DFT results

Formula, Symmetry, Case, Functional, Remark, Result
TiSi2O6, "C2, No. 5", -3% biaxial strain in the (001) plane, rigid-ion Morse (force field), -, volume 13.6 Å³/atom
Li6O2ClBr, "P4/mmm, No. 123", "+2% biaxial strain in the (001) plane, other dimensions held", DFT-r2SCAN, -, lowest optical phonon at the zone centre (negative if imaginary) 103.4 cm⁻¹
BaCaNb2O6, "P4mm, No. 99", -, MACE-MPA-0 (machine-learned potential), -, volume 13.9 Å³/atom
Co3Sn2S2, R-3m, no spin, rSCAN, doubtful: it includes the strain energy of another functional's geometry, energy relative to the ferromagnetic start -22.05 meV per Co atom